Simulation summary

| Compound | Space group | Method | Formation energy from the elements [eV per atom] | expt. |
|---|---|---|---|---|
| LaMg3Ni8 | R3m | r2SCAN meta-GGA | -0.2 | - |
| PdSiS | Pca2₁ | r2SCAN meta-GGA | -0.6 | - |
| K₄AmO₄ | C2/m | r2SCAN meta-GGA | -1.9 | - |
| CsRb₃Zn₂F₉ | P-3m1 | r2SCAN meta-GGA | -2.7 | - |
| AgBiSeF₂ | Cmcm | r2SCAN meta-GGA | -1.4 | - |
| Sr₃Al₂Si₄ | C2/m | r2SCAN meta-GGA | -0.4 | - |
| MnB | I4₁/amd | r2SCAN meta-GGA | -0.5 | MnB (orthorhombic, Pnma): formation enthalpy -75.3 kJ/mol (298.15 K) |
| Sc5MgCu4 | P4/mmm | r2SCAN meta-GGA | -0.2 | - |